Calculated properties

formula; space group; case; method; remark; result
Nb(110) slab with a single Ru-for-Nb substitution at 4.6 Å depth; -; -; RPBE on rescaled rev-vdW-DF2 geometries; the same calculation in rev-vdW-DF2 missed its lab check on pure metals; E_f(Ru_Nb) with respect to solid Ru and Nb -1.06 eV
InGaZnO4 (amorphous, quench rate = 3 K/ps); -; "O atom (of a hydroxyl; neighbours Zn at 1.97 Å (which has 4 O), Zn at 1.99 Å (5 O); H at 0.972 Å; 0.97 Å from the defect) at interstitial H (charge +1; as a hydroxyl; nearest metals Zn at 2.4 Å, Zn at 2.5 Å, In at 2.7 Å, Ga at 2.7 Å and Zn at 2.8 Å)"; r2SCAN meta-GGA; "not checked against measurements; a learned potential made the glass; includes a lasting rearrangement of the glass; without the cell's charged background, about 0.2 eV higher per unit of positive charge; with the core hole its sign may differ"; "O 1s binding energy shift in the initial-state approximation, relative to the O mean in the pristine film 0.57 eV; initial-state O 1s core-level binding energy shift relative to the same atom in the defect-free structure 0.83 eV"
amorphous SiO2 with 4.1 Si-CH3 per nm²; -; "O atom (in a molecule with no bond to the surface; bonded to C and Si; one of 3 alike) of intact adsorbed Si(nPr)(OMe)3, coverage 0.69 per nm²"; r2SCAN ΔSCF on r2SCAN+rVV10 geometries; "not checked against measurements; one small patch, and a learned potential made the glass"; "core-level O 1s binding-energy shift (relative to O bonded to C and Si in gaseous Si(nPr)(OMe)3) -0.62 eV; initial-state part of the O 1s shift (relative to O bonded to C and Si in gaseous Si(nPr)(OMe)3) -0.04 eV; final-state (screening) part of the O 1s shift (relative to O bonded to C and Si in gaseous Si(nPr)(OMe)3) -0.58 eV"
gaseous InH2(OH2); -; name: aquadihydridoindium; PBE0-D3(BJ)//ωB97X-D3(BJ); not checked against measurements; "vertical IP 6.97 eV; ionization energy (adiabatic) 5.80 eV; vertical EA 0.44 eV; electron affinity (adiabatic, anion in loosely held pieces) 1.53 eV; VDE (anion optimizes to a loose complex of fragments) 2.18 eV"
Si; Fd-3m, no. 227; ordered alloy formed by replacing 1 out of every 32 Si atoms with B, neutral Si31B supercell, space group I-43m, uniaxial tension along [111], all other stress components relaxed; r2SCAN meta-GGA; -; "tensile stress (true) at 1% extension 1.78 GPa; tensile stress (true) at 2.5% extension 4.44 GPa; tensile stress (true) at 5% extension 8.70 GPa; tensile stress (true) at 7.5% extension 12.7 GPa; tensile stress (true) at 10% extension 16.2 GPa; tensile stress (true) at 12.5% extension 19.0 GPa"
fcc Ir(111) roughened by a half-monolayer strip of its own atoms between two straight steps; -; step-to-step spacing L ≈ 14.1 Å, 77 Å² periodic surface cell; LAK + Boltzmann transport; the same calculation in r2SCAN missed its lab check; "non-specularity 1 − p of electron scattering (0 if specular) 0.720; Δρ·d per surface, thick-film limit, averaged over current directions 4.26 μΩ cm nm; size-effect resistivity increase × thickness for one surface (thick film, J ∥ [10-1], J ∥ steps) 3.54 μΩ cm nm; thick-film resistivity increase times thickness per surface for current along [1-21], perpendicular to the steps 4.98 μΩ cm nm"
4% biaxially tensile-strained free-standing ML 2H-WS2 containing one Cl_S defect; -; -; dielectric-dependent range-separated hybrid r2SCAN; -; "most stable charge state for EF at midgap 1 e; highest thermodynamically stable charge state 1 e; minimum stable defect charge q_min 0.00 e"
clean (0001) surface of ruthenium; -; "C atom (bonded to 2 H, C and Al, and to Ru of the surface; one of 2 alike) of intact adsorbed AlEt3, 0.99 nm⁻² coverage"; RPBE ΔSCF on r2SCAN+rVV10 geometries; "its lab check passed, but had no case like this; partly dissociated, with a bond stretched by over 18%"; C 1s core-electron binding energy (CEBE) from EF on a scale anchored to one measured line 284.03 eV